{"formula": "orthorhombic SiCN2", "sg": "No. 31", "case": "+1% equibiaxial strain in (001)", "xc": "MACE-MPA-0 (machine-learned potential)", "volume [Å³/atom]": 10}
{"formula": "monoclinic KSbTe2", "sg": "No. 15", "xc": "PBEsol", "volume [Å³/atom]": 38}